First-principles data

Task: estimate the r2SCAN result for Al₃Hf₂V (space group R3̄m).
Answer: maximum on-site magnetic moment 1.90 μ_B, net magnetization 0.00 T, Fermi-level spin polarization magnitude 0.00 % and FM stabilisation energy against the most favourable competing order -288 meV per magnetic atom

Task: estimate the r2SCAN result for Ce2Ni3Ga5 (space group Ibam).
Answer: maximum on-site magnetic moment 0.81 μ_B, net magnetization 0.00 T, Fermi-level spin polarization magnitude 0.00 % and FM stabilisation energy against the most favourable competing order -21 meV per magnetic atom